We ran PBEsol on S_O in rutile stannic oxide (neutral) and found that its shortest S–Sn interatomic distance is 2.33 angstrom, its radial force constant of the shortest S–Sn pair is 12.3 eV/Å², its 2nd to 3rd shortest S–Sn interatomic distance is 2.36 angstrom, its S–Sn stretching force constant for the 2nd to 3rd nearest Sn atoms is 11.1 eV/Å², its shortest S–O interatomic distance is 2.84 angstrom and its radial force constant of the shortest S–O pair is 3.4 eV/Å².